ZrTi3O8 in Cm by rigid-ion Morse (force field) -> volume 12.2 Å3/atom
AlInO3 in R32, #155, +0.8% biaxial strain parallel to (11-20) by PBEsol -> out-of-plane strain normal to (11-20) -0.658 %
Mn2Ti in P63/mmc, #194 by PBE -> near-Fermi-level density of states (DOS, window half-width ≈ 0.4 eV) 1.320 states/eV per atom
SnGe in P63mc, +2.4% biaxial strain in the (11-20) plane, other dimensions held by LDA -> calculated band-gap energy 0.00 eV
ordered In0.5Al1.5O3 in R3, #146, +1.5% biaxial strain parallel to (10-10) by PBEsol -> m_e* 0.33 m_0
trigonal tellurium in P3121, #152 by PBE+D3(BJ) -> lattice constant a 4.296 Å, c lattice constant 5.955 Å, D_calc 6.676 g/cm3 [observed: a = 4.457, c = 5.927 Å (trigonal (A8)), density = 6.25 g/cm³ (hexagonal chains, 298 K)]
AuInSb2 in R3m, #160 by revPBE (remark: doubtful: it includes the strain energy of another functional's geometry) -> formation energy 0.01 eV/atom
CoPd2Pt in P2/m, #10 by r2SCAN -> near-Fermi-level density of states (DOS, window half-width ≈ 0.2 eV) 0.964 states/eV per atom, ⟨v_F⟩ 3.547 10⁵ m/s, spin polarization around the Fermi energy -51.68 %, maximum atom-resolved spin moment 2.220 μ_B